DFT results

orthorhombic Al4Ru2Co4WTi in No. 25 was studied in PET-OMat-S (machine-learned potential), where its shear modulus (Hill average) equals 85.22 GPa, its Young's modulus (Hill average) equals 222.9 GPa, its highest zone-centre vibration of the computed cell equals 371.0 cm⁻¹, its energy of mixing from TiWRu6Al4 and TiWCo6Al4 in the Pmmm structure equals -5.586 meV/atom, its Poisson's ratio (Hill average) equals 0.308 and its longitudinal speed of sound in a polycrystal equals 6.069 km/s. orthorhombic InGa5Sb3Bi3 in No. 25 was studied in PET-MAD-S 1.6 (machine-learned potential), where its shear modulus (Hill average) equals 24.47 GPa, its Young's modulus (Hill average) equals 61.74 GPa, its highest zone-centre vibration of the computed cell equals 209.5 cm⁻¹, its Poisson's ratio (Hill average) equals 0.261, its longitudinal speed of sound in a polycrystal equals 3.442 km/s and its transverse speed of sound in a polycrystal equals 1.957 km/s. Within DFT (PBEsol), orthorhombic CaSr3S4 in No. 65 is found to have a shear modulus (Hill average) of 35.97 GPa, a Young's modulus (Hill average) of 88.64 GPa, a Poisson's ratio (Hill average) of 0.232, a longitudinal speed of sound in a polycrystal of 5.422 km/s, a transverse speed of sound in a polycrystal of 3.203 km/s and an elastic Debye temperature of 358.8 K. trigonal NiRuSi in No. 156 was studied in MACE-MPA-0 (machine-learned potential), where its shear modulus (Hill average) equals 39.25 GPa, its Young's modulus (Hill average) equals 111.6 GPa, its elastic constant C11 equals 359.5 GPa, its elastic constant C12 equals 249.8 GPa, its elastic constant C13 equals 156.4 GPa and its elastic constant C33 equals 326.8 GPa. tetragonal Pb4Ag3LiTe4F4 in No. 121 was studied in PET-MAD-S 1.6 (machine-learned potential), where its shear modulus (Hill average) equals 15.08 GPa, its Young's modulus (Hill average) equals 41.05 GPa, its highest zone-centre vibration of the computed cell equals 278.6 cm⁻¹, its energy of mixing from AgPbTeF and LiPbTeF in the P4/nmm structure equals 0.881 meV/atom, its Poisson's ratio (Hill average) equals 0.361 and its longitudinal speed of sound in a polycrystal equals 2.942 km/s. Within PET-OMAD-S (machine-learned potential), trigonal Sn3Ga3Au4 in No. 156 is found to have a shear modulus (Hill average) of 18.00 GPa, a Young's modulus (Hill average) of 50.32 GPa, an elastic constant C11 of 101.9 GPa, an elastic constant C12 of 76.30 GPa, an elastic constant C13 of 63.03 GPa and an elastic constant C33 of 134.7 GPa. orthorhombic BiHf2Sc2As in No. 74 was studied in PET-OMAD-S (machine-learned potential), where its shear modulus (Hill average) equals 30.07 GPa, its Young's modulus (Hill average) equals 81.27 GPa, its highest zone-centre vibration of the computed cell equals 234.2 cm⁻¹, its energy of mixing from ScHfBi and ScHfAs in the P4/nmm structure equals 44.63 meV/atom, its Poisson's ratio (Hill average) equals 0.351 and its longitudinal speed of sound in a polycrystal equals 3.732 km/s. rhombohedral SnTiCo2O6 in No. 146 was studied in MACE-MPA-0 (machine-learned potential), where its shear modulus (Hill average) equals 58.88 GPa, its Young's modulus (Hill average) equals 157.7 GPa, its highest zone-centre vibration of the computed cell equals 632.0 cm⁻¹, its energy of mixing from CoTiO3 and CoSnO3 in the R-3 structure equals 27.34 meV/atom, its Poisson's ratio (Hill average) equals 0.339 and its longitudinal speed of sound in a polycrystal equals 6.569 km/s. hexagonal Bi2GaZr6 in No. 189 was studied in PET-OMat-S (machine-learned potential), where its shear modulus (Hill average) equals 48.21 GPa, its Young's modulus (Hill average) equals 124.5 GPa, its elastic constant C11 equals 172.2 GPa, its elastic constant C12 equals 76.25 GPa, its elastic constant C13 equals 70.18 GPa and its elastic constant C33 equals 129.6 GPa. rhombohedral Ga6PtHf in No. 166 was studied in SevenNet-l3i5 (machine-learned potential) (remark: doubtful: it relaxed to a cell whose proportions differ from the given one's by over 8%), where its shear modulus (Hill average) equals 15.70 GPa, its Young's modulus (Hill average) equals 44.31 GPa, its elastic constant C11 equals 158.3 GPa, its elastic constant C12 equals 85.08 GPa, its elastic constant C13 equals 59.53 GPa and its elastic constant C33 equals 83.77 GPa. Within PET-MAD-S 1.6 (machine-learned potential), monoclinic Al2Sc3YN6 in No. 6 is found to have a shear modulus (Hill average) of 96.01 GPa, a Young's modulus (Hill average) of 235.1 GPa, a highest zone-centre vibration of the computed cell of 751.0 cm⁻¹, an energy of mixing from YSc5N6 and YAl5N6 in the P2/m structure of 77.02 meV/atom, a Poisson's ratio (Hill average) of 0.224 and a longitudinal speed of sound in a polycrystal of 7.900 km/s. Within MACE-MPA-0 (machine-learned potential), rhombohedral V2TiC2 in No. 166 is found to have a shear modulus (Hill average) of 128.3 GPa, a Young's modulus (Hill average) of 331.1 GPa, an elastic constant C11 of 455.1 GPa, an elastic constant C12 of 133.0 GPa, an elastic constant C13 of 172.1 GPa and an elastic constant C33 of 512.1 GPa. Within PET-OMAD-S (machine-learned potential), BaAuBiSe3 in P21/m is found to have a shear modulus (Hill average) of 14.90 GPa, a Young's modulus (Hill average) of 38.99 GPa, a Poisson's ratio (Hill average) of 0.308, a longitudinal speed of sound in a polycrystal of 2.668 km/s, a transverse speed of sound in a polycrystal of 1.404 km/s and an elastic Debye temperature of 152.9 K. Within MEAM (force field), VPt4 in I4/m is found to have a shear modulus (Hill average) of 102.6 GPa, a Young's modulus (Hill average) of 274.1 GPa, an elastic constant C11 of 398.8 GPa, an elastic constant C12 of 217.2 GPa, an elastic constant C13 of 230.4 GPa and an elastic constant C33 of 363.6 GPa. CoNi2Al2 in I4/mmm was studied in EAM (force field) (remark: doubtful: it relaxed to a cell whose proportions differ from the given one's by over 8%), where its shear modulus (Hill average) equals 89.05 GPa, its Young's modulus (Hill average) equals 236.5 GPa, its elastic constant C11 equals 269.8 GPa, its elastic constant C12 equals 217.8 GPa, its elastic constant C13 equals 179.4 GPa and its elastic constant C33 equals 377.8 GPa. orthorhombic Sc3GeTe2 in No. 70 was studied in SevenNet-l3i5 (machine-learned potential), where its shear modulus (Hill average) equals 27.31 GPa, its Young's modulus (Hill average) equals 71.84 GPa, its Poisson's ratio (Hill average) equals 0.315, its longitudinal speed of sound in a polycrystal equals 4.420 km/s, its transverse speed of sound in a polycrystal equals 2.297 km/s and its elastic Debye temperature equals 262.7 K. tetragonal MgS in No. 136 was studied in HSE06 hybrid DFT, where its shear modulus (Hill average) equals 14.63 GPa, its Young's modulus (Hill average) equals 40.30 GPa, its elastic constant C11 equals 58.88 GPa, its elastic constant C12 equals 48.77 GPa, its elastic constant C13 equals 47.65 GPa and its elastic constant C33 equals 99.54 GPa. orthorhombic PdYAs in No. 62 was studied in SevenNet-l3i5 (machine-learned potential), where its shear modulus (Hill average) equals 40.37 GPa, its Young's modulus (Hill average) equals 107.4 GPa, its Poisson's ratio (Hill average) equals 0.331, its longitudinal speed of sound in a polycrystal equals 4.566 km/s, its transverse speed of sound in a polycrystal equals 2.297 km/s and its elastic Debye temperature equals 284.6 K. Within DFT (PBEsol), rhombohedral CoVSi in No. 166 is found to have a shear modulus (Hill average) of 88.37 GPa, a Young's modulus (Hill average) of 230.2 GPa, an elastic constant C11 of 296.3 GPa, an elastic constant C12 of 146.7 GPa and an elastic constant C13 of 140.5 GPa. Within PET-OMat-S (machine-learned potential), Hf4AuS8 in F-43m is found to have a shear modulus (Hill average) of 22.16 GPa, a Young's modulus (Hill average) of 59.79 GPa, an elastic constant C11 of 83.71 GPa, an elastic constant C12 of 57.28 GPa, an elastic constant C44 of 31.32 GPa and a Poisson's ratio (Hill average) of 0.349. rhombohedral CoFe3Mn3 in No. 160 was studied in PET-OMat-S (machine-learned potential) (remark: not the ground state), where its shear modulus (Hill average) equals 84.51 GPa, its Young's modulus (Hill average) equals 183.9 GPa, its elastic constant C11 equals 240.0 GPa, its elastic constant C12 equals 13.78 GPa, its elastic constant C13 equals -35.08 GPa and its elastic constant C33 equals 302.5 GPa. Within MACE-MPA-0 (machine-learned potential), tetragonal Ni3PdCo3 in No. 107 is found to have a shear modulus (Hill average) of 98.49 GPa, a Young's modulus (Hill average) of 254.2 GPa, an elastic constant C11 of 347.3 GPa, an elastic constant C12 of 95.50 GPa, an elastic constant C13 of 163.4 GPa and an elastic constant C33 of 283.2 GPa. orthorhombic Bi2CdMgNaRb in No. 25 was studied in GAM, where its shear modulus (Hill average) equals 5.80 GPa, its Young's modulus (Hill average) equals 15.30 GPa, its Poisson's ratio (Hill average) equals 0.319, its longitudinal speed of sound in a polycrystal equals 2.114 km/s, its transverse speed of sound in a polycrystal equals 1.091 km/s and its elastic Debye temperature equals 108.5 K. Within PET-OMat-S (machine-learned potential), trigonal CdScCsCl6 in No. 149 is found to have a shear modulus (Hill average) of 5.57 GPa, a Young's modulus (Hill average) of 14.78 GPa, an elastic constant C11 of 29.25 GPa, an elastic constant C12 of 14.38 GPa, an elastic constant C13 of 9.32 GPa and an elastic constant C33 of 14.32 GPa. Within PET-MAD-S 1.6 (machine-learned potential), Cd2Si2P3As in C2 is found to have a shear modulus (Hill average) of 37.96 GPa, a Young's modulus (Hill average) of 97.21 GPa, a Poisson's ratio (Hill average) of 0.281, a longitudinal speed of sound in a polycrystal of 5.406 km/s, a transverse speed of sound in a polycrystal of 2.986 km/s and an elastic Debye temperature of 354.1 K. Within PET-OMat-S (machine-learned potential), tetragonal CuAuPd4 in No. 123 is found to have a shear modulus (Hill average) of 37.32 GPa, a Young's modulus (Hill average) of 103.6 GPa, an elastic constant C11 of 216.2 GPa, an elastic constant C12 of 100.7 GPa, an elastic constant C13 of 146.9 GPa and an elastic constant C33 of 169.3 GPa. monoclinic Al3Co3Nb2TaLi3 in No. 9 was studied in DFT (PBEsol), where its shear modulus (Hill average) equals 84.84 GPa, its Young's modulus (Hill average) equals 210.9 GPa, its Poisson's ratio (Hill average) equals 0.243, its longitudinal speed of sound in a polycrystal equals 6.094 km/s, its transverse speed of sound in a polycrystal equals 3.550 km/s and its elastic Debye temperature equals 495.3 K. Within DFT (PBEsol), tetragonal Al4GaN5 in No. 82 is found to have a shear modulus (Hill average) of 116.3 GPa, a Young's modulus (Hill average) of 292.1 GPa, an elastic constant C11 of 323.7 GPa, an elastic constant C12 of 116.9 GPa and an elastic constant C13 of 156.4 GPa. Within PET-OMat-S (machine-learned potential), SrCaAuP in Cm is found to have a shear modulus (Hill average) of 12.58 GPa, a Young's modulus (Hill average) of 33.01 GPa, a highest zone-centre vibration of the computed cell of 268.1 cm⁻¹, an energy of mixing from Sr2AuP and Ca2AuP in the R3m structure of 12.58 meV/atom, a Poisson's ratio (Hill average) of 0.312 and a longitudinal speed of sound in a polycrystal of 3.056 km/s. monoclinic Zn2HgCdTe4 in No. 8 was studied in PET-OMat-S (machine-learned potential), where its shear modulus (Hill average) equals 16.70 GPa, its Young's modulus (Hill average) equals 43.62 GPa, its Poisson's ratio (Hill average) equals 0.306, its longitudinal speed of sound in a polycrystal equals 3.152 km/s, its transverse speed of sound in a polycrystal equals 1.667 km/s and its elastic Debye temperature equals 173.1 K. monoclinic Sb2Te5 in No. 12 was studied in rev-vdW-DF2, where its shear modulus (Hill average) equals 9.07 GPa, its Young's modulus (Hill average) equals 22.77 GPa and its Poisson's ratio (Hill average) equals 0.255. Within PET-OMat-S (machine-learned potential), tetragonal AuPt3Zr2Hf2 in No. 107 is found to have a shear modulus (Hill average) of 48.79 GPa, a Young's modulus (Hill average) of 129.0 GPa, a highest zone-centre vibration of the computed cell of 180.5 cm⁻¹, an energy of mixing from HfZrAu2 and HfZrPt2 in the P4mm structure of 23.66 meV/atom, a Poisson's ratio (Hill average) of 0.322 and a longitudinal speed of sound in a polycrystal of 3.614 km/s.